Simulation summary

formula & case & method & remark & result \\
\hline
amorphous HfO2 & C on Hf's site, mean over sites & hybrid DFT (HSE06) & this method failed its lab check; a learned potential made the glass & effective electron–electron correlation energy U (charge state -1) -1.49 eV \\
amorphous TiO2 & Rh on Ti's site, mean over sites & hybrid DFT (HSE06) & this method failed its lab check; a learned potential made the glass & effective electron–electron correlation energy U (charge state 0) 0.50 eV; effective electron–electron correlation energy U (charge state -1) 1.12 eV; effective electron–electron correlation energy U (charge state -2) 0.39 eV \\